DFT results

formula, system, functional, remark, result
Cu2O(100) with 5.6 bridging OH per nm² (a model of copper's native oxide), "reaction OH* + H2 → H* + H2O, 1.43 nm² cell, gas at 10 Pa", transition-state theory on optB88-vdW//r²SCAN+rVV10, r2SCAN+rVV10 missed its lab check on barriers, "log10 of the net rate per site in s⁻¹ at 150 °C, ignoring competing reactions -9.5; log10 of the net rate per site in s⁻¹ at 250 °C, ignoring competing reactions -7.1; log10 of the net rate per site in s⁻¹ at 350 °C, ignoring competing reactions -5.4; log10 of the net rate per site in s⁻¹ at 450 °C, ignoring competing reactions -4.2"
Ta(CH3OH)(NH2)* → Ta(NH2)* + CH3OH* on the N-terminated ε-TaN(10-11) surface, -, r²SCAN+rVV10//rev-vdW-DF2, the same calculation in rev-vdW-DF2 missed its lab check, activation energy from the adsorbed reactant 0.75 eV